| Compound | System | Functional | Effective coordination number around La | Average length of bonds to La [Å] | Effective coordination number around Hf | Average length of bonds to Hf [Å] | Effective coordination number around Zr | Average length of bonds to Zr [Å] |
|---|---|---|---|---|---|---|---|---|
| polar orthorhombic (Pca21) Hf0.5Zr0.5O2 with La on 6.25% of the cation sites and compensating vacancies on 1.56% of the O sites | epitaxially strained to the (111) plane of the polar phase at 0% biaxial strain, in its own lowest-energy orientation, single Hf15Zr15La2O63 SQS | r²SCAN+rVV10 | 6.5 | 2.394 | 6.7 | 2.133 | 6.5 | 2.141 |